Calculations on vacancy-mediated migration of W in tantalum(IV) carbide (TaC) (Fm-3m) (on Ta's site, paired with a vacancy of Ta, rich limits set by the pure elements or spontaneous vacancies, ignoring other compounds) with RPBE on r²SCAN geometries (remark: the same calculation in r2SCAN missed its lab check; diffusion in real samples may be far faster) yield an activation energy of diffusion with equilibrium vacancies (Ta-rich) of 7.21 eV and an activation energy of diffusion with equilibrium vacancies (C-rich) of 6.79 eV.